| Crystal | Case | Functional | Remark | ΔE_seg, most stable site, referenced to the like site in bulk Al3Sc (negative for binding) [eV] |
|---|---|---|---|---|
| Σ3 (112)[1-10] symmetric tilt grain boundary in L1₂ Al3Sc with Co at the Al site | 0.61 solute atoms/nm² | RPBE | not checked against measurements | -0.24 |